Calculated properties

According to r²SCANh, BC₂N (space group R3m) has a theoretical band gap of 3.9 eV. As measured, BC2N (phase not stated) has a band gap of 2.0 eV. According to r2SCAN meta-GGA, GdZnPO (space group R3̄m) has a theoretical band gap of 1.4 eV. At the r²SCAN+U level, spinel MnIn₂O₄ shows a theoretical band gap of 1.5 eV. At the r2SCAN meta-GGA level, CrMnP (space group P-62m) shows a theoretical band gap of 0.0 eV.